rev-vdW-DF2 gives cyclo[C(O)CH2CHCHCHCHCHCH] adsorbed on Cu(111) a minimum bond length from adsorbed-species oxygen to surface copper of 2.09 Å, a minimum bond length from adsorbed-species carbon to surface copper of 2.13 Å, an O-C bond length of the adsorbed species of 1.31 Å and a maximum C–C bond distance in the adsorbate of 1.52 Å.